DFT-PBEsol predicts that Ni substituting for Rh in Sr3InRhO6 (R-3c) (1 in 4) has a net spin moment of the cell of 1 μB and a largest spin moment on one atom of 0.758 μB.
DFT-r2SCAN gives V_{As}^0 (site 2 of 3) in GaAl5PAs5 (R3) (24-atom supercell) a calculated widest gap near the Fermi level of 0.556 eV and a calculated gap between filled and empty levels of 0.000 eV.
DFT-HSE06 predicts that B substituting for Si in NaInSi2O6 (C2/c) (1 in 8) has a calculated widest gap near the Fermi level of 2.804 eV, a calculated gap between filled and empty levels of 2.723 eV, a net spin moment of the cell of 1 μB and a largest spin moment on one atom of 0.668 μB.
DFT-PBEsol gives V_{K}^0 (14-fold site) in K3Cu3As2 (R-3m) (32-atom cell, chemical potentials of the pure elements) a defect formation energy of 1.7 eV.
PET-OMat-S (machine-learned potential) predicts that V_{Nb}^0 in C14 NbMn2 (supercell of 36 atoms, under niobium-rich conditions) has a defect formation energy of 3.1 eV.
DFT-HSE06 gives the (11-20) Sc2Ag2C surface (R-3m) (slab thickness = 9.7 Å) a calculated band gap of 0.0 eV.
Experimentally, ZnS (P63mc) has a band gap of 3.84 eV (6H). M06 predicts that 6H-ZnS has a calculated widest gap near the Fermi level of 4.009 eV and a calculated gap between filled and empty levels of 4.009 eV.
DFT-HSE06 predicts that the (100) surface of Ag4Al5 (I4/mmm) (4.3 Å film) (remark: doubtful: it includes the strain energy of another functional's geometry) has a surface energy of 0.9 J/m².
HSE06+D3(BJ) gives Hf2SnS4Se2 (P3m1) a calculated widest gap near the Fermi level of 1.300 eV and a calculated gap between filled and empty levels of 1.300 eV.
DFT-r2SCAN gives La2AgSi (P21/m) a calculated band gap of 0.0 eV.
DFT-HSE06 gives V_{Ge}^0 (site 1 of 2) in GeSi7 (R3m) (48-atom supercell) a calculated gap between filled and empty levels of 0.000 eV.
DFT-PBEsol predicts that the (001) ScPdP surface (Pnma) (slab thickness = 3.7 Å) has a surface energy of 1.7 J/m².
DFT (LDA) gives the (10-11) Co5Te6 surface (R-3) (slab thickness = 10.8 Å) a density of states within about 0.2 eV of the Fermi level of 0.912 states/eV per atom.
DFT (LDA) gives V_{Pd}^0 in LiPd2 (Fd-3m) (24-atom supercell) a density of states within about 0.4 eV of the Fermi level of 0.640 states/eV per atom.
HSEsol gives the (110) surface of Rh5Pt3 (P4/mmm) (9.6 Å film) a calculated band gap of 0.0 eV.
DFT-HSE06 predicts that V_{Ga}^0 (next to 2 N) in Ga4Al4N5As3 (Cm) (32-atom cell, chemical potentials of the pure elements) (remark: doubtful: it includes the strain energy of another functional's geometry) has a defect formation energy of 1.2 eV.
GAM predicts that Se_{Ag} in orthorhombic AgAlO2 (1 out of 8) has a net spin moment of the cell of 0.999 μB and a largest spin moment on one atom of 0.426 μB.
AM05 predicts that As_{N} (site 1 of 3) in Mg2TiSiN4 (Pmn2_1) (1 out of 16) (remark: doubtful: it includes the strain energy of another functional's geometry) has a substitution energy of 4.3 eV.
r2SCAN+SOC predicts that MgTl2SiTe4 (I-42m) (remark: doubtful: it includes the strain energy of another functional's geometry) has an energy of formation of -0.4 eV per atom.
DFT-r2SCAN gives Br_{Se} in a sheet of Sn2Te2Se (1 out of 7) a substitution energy of -0.3 eV.
DFT-PBEsol gives V_{Hf}^0 (next to 12 Fe, 3 Ga and 1 Hf) in Hf3Fe8Ga (Cm) (36-atom cell, chemical potentials of the pure elements) a defect formation energy of 4.3 eV.
DFT-PBEsol gives Y3PdPtCd4 (Cm) an energy of formation of -0.6 eV per atom.
PET-OMAD-S (machine-learned potential) gives Ag substituting for Au in Hf2AuN (P63/mmc) (1 in 8) a substitution energy of 0.9 eV.
BEEF-vdW gives Sc6As2Se3S (C2) a volume of 20 Å³ per atom.